Simulation summary

formula  space group  system  theory  Seebeck coefficient α with DOS-proportional scattering at an n-type carrier density of 10²⁰ cm⁻³ and 300 K [μV/K]  thermopower at p = 10²⁰ cm⁻³ and T = 300 K with a scattering rate proportional to the density of states [μV/K]
CdAs$_{2}$  Aea2  temperature: 300, bands: hse06, doping: 20  Boltzmann transport with scattering in proportion to the density of states (r²SCAN's bands fitted to HSE06's, with spin-orbit coupling)  46  61
Ba$_{3}$GeO  Pm-3m  temperature: 300, bands: hse06, doping: 20  Boltzmann transport with scattering in proportion to the density of states (r²SCAN's bands fitted to HSE06's, with spin-orbit coupling)  -17  2